Simulation summary

| compound | system | functional | binding energy of occupied level 7 (counted from the highest, with levels of like energy grouped) [eV] | binding energy of occupied level 8 (counted from the highest, with levels of like energy grouped) [eV] | binding energy of occupied level 9 (counted from the highest, with levels of like energy grouped) [eV] |
|---|---|---|---|---|---|
| gaseous c-C3F6O | name: hexafluoropropylene oxide | G0W0@ωB97X-D3(BJ)//ωB97X-D3(BJ) | 17.8 | 18.5 | 19.7 |